DFT results

* 4H-SnS2 (space group P63mc), +1.12% shear strain between [1-100] and [0001]: r2SCAN+D3(BJ) energy difference ΔE with respect to the unstrained lattice 0.087 meV atom⁻¹, shear stress 0.106 GPa
* cubic TiPtCu₄ (space group F4̄3m, cubic), sheared by +3% between the [110] and [001] axes: EAM (force field) energy difference ΔE with respect to the unstrained lattice 2.723 meV atom⁻¹, shear stress 2.275 GPa
* rhombohedral KZn₂BO₃Cl₂ (space group R32, rhombohedral), -0.75% equibiaxial strain in (0001): GGA-PBEsol energy difference ΔE with respect to the unstrained lattice 0.769 meV atom⁻¹, average in-plane stress (tensile positive) -0.802 GPa
* monoclinic RbLiCdO₂ (space group C2/m, monoclinic), ε_biax = +3% in the (001) plane, all other strains zero: r²SCAN energy difference ΔE with respect to the unstrained lattice 11.68 meV atom⁻¹, average in-plane stress (tensile positive) 3.591 GPa